DFT results

Compound  System  Method  Remark  Iridium-fluorine distance in the transition-state geometry, for the bond that forms [angstrom]  Ir-F separation at the saddle point (bond broken in the reaction) [angstrom]  Lower bound on the magnitude of the transition-state imaginary frequency [1/cm]
Ir(111) with 1.0×10¹⁴ cm⁻² F adsorbed on the terrace  etch step *IrF + *F → IrF2(g) (the Ir is an adatom, and takes F from the terrace), simulation cell with a 1.02 nm² cross-section parallel to the surface  r2SCAN+rVV10  a structure isn't fully relaxed  2.01  2.83  92